Simulation summary

tricopper silicide (Pm-3m, #221) by r2SCAN => lattice constant a 3.597 Å, density 7.801 g/cm3, ⟨dNN⟩ 2.544 Å, separation of the closest pair of atoms 2.544 Å
Mn2Ga5 (P4/mbm, #127), (100) face, 4.3 Å slab by PBEsol => WF 4.38 eV
Pd5Ag2 (C2/c), (100) surface, 12.3 Å film by HISS => computed band gap Eg 0.00 eV
Nb3Se4 (P63/m) by HSE06 (remark: doubtful: it includes the strain energy of another functional's geometry) => formation enthalpy -1.06 eV atom⁻¹
TaNb7 (I4/mmm), (100) surface, 4.6 Å film by HSE06 (remark: doubtful) => density of states within about 0.2 eV of the Fermi energy 1.087 states/eV per atom
W2MoCrN4 (P-6m2, #187), (11-20) face, 5.6 Å slab by HSEsol (remark: doubtful: it includes the strain energy of another functional's geometry) => surface energy 2.46 J m⁻²
InGa3Sb4 (R3m, #160), V_Sb (q = 0) center (site 5 of 8), periodic cell with 48 atoms by PBEsol => mean outward displacement of first-shell atoms from the defect site -0.444 Å, maximum displacement of a host atom from its unrelaxed position 0.696 Å
SbAuF6 (P-1, #2), O_F center (site 2 of 3), 1/24 substitution by HSE06 => computed maximum bandgap in the neighbourhood of the Fermi energy 2.092 eV, computed electronic gap between occupied and empty levels 0.410 eV, net spin magnetization integrated over the cell 1 μ_B, largest local spin magnetic moment μ_spin 0.483 μ_B
InSn3 (P-6m2, #187), (11-20) face, 6.6 Å slab by PBEsol (remark: doubtful: the k-mesh, or the interpolation on it, may be too coarse) => density of states within about 0.2 eV of the Fermi energy 0.378 states/eV per atom
RbHgBiBr6 (P312, #149), (11-20) face, 3.7 Å slab by HSEsol => computed band gap Eg 3.70 eV
Na3AuIn2 (Fd-3m, #227), Au_Na (q = 0) center, 24-atom host supercell, chemical potentials taken from the elemental phases by PET-OMAD-S (machine-learned potential) => formation energy E_f 0.34 eV
SrLaCoH6 (F-43m) by HISS (remark: doubtful) => computed band gap Eg 0.64 eV